Task: estimate the HSE06 result for Ni2PtPdGeSi (P4mm, #99) (-2.4% [110] uniaxial strain, lateral dimensions fixed).
Answer: density of states within about 0.2 eV of the Fermi energy 0.113 states/eV per atom, E(ε) − E(0) 8.235 meV atom⁻¹ and uniaxial stress (tension positive) -8.880 GPa

Q: What does vdW-DF-cx give for Cu3Si (Pm-3m)?
A: The density of states within about 0.2 eV of the Fermi energy is 0.289 states/eV per atom and the avg. Fermi velocity v_F is 9.699 10⁵ m/s.

Task: estimate the HSE06 result for BaSrPtBr (barium strontium platinum bromide) (P2_1/m, #11) (in the BaSrPtI lattice).
Answer: density of states within about 0.2 eV of the Fermi energy 0.298 states/eV per atom

Task: estimate the HSE06 result for ZrAlSiN (P6_3mc, #186) (in the AlTiSiN lattice) (remark: doubtful: the average over energy may be far from the value at the Fermi level itself, and can even change the other way).
Answer: density of states within about 0.2 eV of the Fermi energy 0.418 states/eV per atom

Task: estimate the HSE06 result for HfCuGeSi (P4/nmm).
Answer: density of states within about 0.2 eV of the Fermi energy 0.309 states/eV per atom, Hill-averaged shear modulus G_H 86.45 GPa, VRH Young's modulus 213.3 GPa, elastic stiffness coefficient c11 228.0 GPa, elastic stiffness coefficient c12 92.19 GPa and elastic stiffness coefficient c13 91.97 GPa

Task: estimate the r2SCAN result for intermetallic Nb2Tl (I4/mmm, #139).
Answer: density of states within about 0.2 eV of the Fermi energy 0.704 states/eV per atom and avg. Fermi velocity v_F 3.877 10⁵ m/s

Q: What does LAK give for ZrTiC (zirconium titanium carbide) (P-62m, #189)?
A: The density of states within about 0.2 eV of the Fermi energy is 0.490 states/eV per atom.

Task: estimate the PBEsol result for intermetallic HfTiPd (P4/nmm, #129).
Answer: density of states within about 0.2 eV of the Fermi energy 0.666 states/eV per atom, Hill-averaged shear modulus G_H 62.75 GPa, VRH Young's modulus 165.4 GPa, elastic stiffness coefficient c11 234.9 GPa, elastic stiffness coefficient c12 99.13 GPa and elastic stiffness coefficient c13 127.7 GPa